{"compound": "Sr2Ni3CuSb4", "space_group": "P-4m2", "method": "DFT (r2SCAN)", "remark": "metallic, and in good metals electrons carry most of the heat", "K/μ": 2.56, "P-wave velocity VP [km/s]": 4.14, "shear sound velocity [km/s]": 2.10, "Debye velocity [km/s]": 2.35, "θD [K]": 254, "minimum lattice thermal conductivity [W m-1 K-1]": 0.61}
{"compound": "Sc2RhPt", "space_group": "P4/mmm", "method": "DFT (r2SCAN)", "Sc-3d N(EF) per eV per Sc atom": 0.36, "Rh-4d N(EF) per eV per Rh atom": 0.40, "Pt-5d N(EF) per eV per Pt atom": 0.25}
{"compound": "ScHf3Pt12", "space_group": "P4/mmm", "method": "DFT (r2SCAN)", "DOS(EF) [per eV per atom]": 0.27}
{"compound": "Sc3VO6", "space_group": "R-3", "method": "hybrid DFT (HSE06)", "calculated min. direct gap [eV]": 2.95}
{"compound": "ScRhAl", "space_group": "Pnma", "method": "DFT (r2SCAN)", "mean Bader effective charge QB of Sc [e]": 1.57, "mean Bader effective charge QB of Rh [e]": -2.98, "mean Bader effective charge QB of Al [e]": 1.41}
{"compound": "CuZnW2O8", "space_group": "P1", "method": "DFT (r2SCAN)", "enthalpy of formation [eV atom⁻¹]": -1.96}
{"compound": "Ca3Cu2O4F2", "space_group": "I4/mmm", "method": "DFT (r2SCAN)", "hole effective mass mh* in the (001) plane [m_0]": 0.33}
{"compound": "Ta12W", "space_group": "R-3m", "method": "DFT (r2SCAN)", "volume per atom [Å^3/atom]": 18.5}